First-principles data

At the HSE06+rVV10 on r2SCAN+rVV10 geometries level, single Ag atom on freestanding monolayer 1H-WSe2 with an O_Se substitutional defect in the upper face (remark: not checked against measurements) shows a barrier to pass through the sheet from where it lands (from above) of 4.28 eV and a barrier to pass through the sheet from where it lands (from below) of 4.20 eV.